Calculated properties

| Compound | Symmetry | Method | ε_1 at 633 nm | Optical dielectric constant (imaginary part, 633 nm) |
|---|---|---|---|---|
| BaNb4O6 | #123 | DFT-r2SCAN | 7.1 | 14 |
| Zr12InAl3 | #123 | DFT-r2SCAN | 1.3 | 21 |
| SrMg8Al4 | I4/mmm | DFT-r2SCAN | -25 | 22 |
| Sc3ZnC | #221 | DFT-r2SCAN | 14 | 11 |